ordered Sn$_{0.75}$Ge$_{0.25}$ (#115) by r²SCAN → lowest optical-branch frequency at the BZ center (negative for an imaginary mode) 47.20 cm-1
Al2CS (R-3m), -0.5% uniaxial strain along [1-100] by SevenNet-l3i5 (machine-learned potential) → cell volume per atom 12.6 Å³ per atom